{"formula": "adsorbate layer of CH₃O on Mo₃Si(110) with Si termination", "case": "slab area 1.35 × 10⁻¹⁴ cm² per cell", "xc": "rev-vdW-DF2", "remark": "the surface itself rearranges; at best metastable in rev-vdW-DF2; may be far too high, as forms that rebuild the surface were set aside", "eΦ at an adsorbate coverage of 13.3 per nm² [eV]": 2.51, "Bader net charge per adsorbed species (mean) at 13.3/nm² [e]": -0.80, "eΦ at an adsorbate coverage of 14.0 per nm² [eV]": 2.39, "Bader net charge per adsorbed species (mean) at 14.0/nm² [e]": -0.80}
{"formula": "pseudomorphic Ta on Mg(0001)", "case": "2 monolayers", "xc": "r2SCAN+rVV10", "work function (WF) [eV]": 4.53, "d_min(first layer–Mg_sub) [Å]": 3.05, "size of the outermost atomic layer's Hirshfeld spin moment, per atom [μB]": 0.75, "Ed − EF of the surface layer [eV]": 1.20}
{"formula": "atomic bromine overlayer on the rhodium (111) surface", "case": "slab area 1.01 × 10⁻¹⁴ cm² per cell", "xc": "rev-vdW-DF2", "eΦ at an adsorbate coverage of 8.9 per nm² [eV]": 5.47, "Bader net charge per adsorbed species (mean) at 8.9/nm² [e]": -0.23, "eΦ at an adsorbate coverage of 10.9 per nm² [eV]": 5.29, "Bader net charge per adsorbed species (mean) at 10.9/nm² [e]": -0.18, "eΦ at an adsorbate coverage of 11.9 per nm² [eV]": 5.22, "Bader net charge per adsorbed species (mean) at 11.9/nm² [e]": -0.17}
{"formula": "Re on Pt(110) in pseudomorphic registry", "case": "film thickness of 3 monolayers", "xc": "r2SCAN+rVV10", "remark": "the program warned about an electronic state; the slab's magnetism may be an artefact", "work function (WF) [eV]": 4.53, "d_min(first layer–Pt_sub) [Å]": 2.77, "first-layer Bader charge per atom [e]": 0.47, "size of the outermost atomic layer's Hirshfeld spin moment, per atom [μB]": 0.01, "Ed − EF of the surface layer [eV]": -0.80}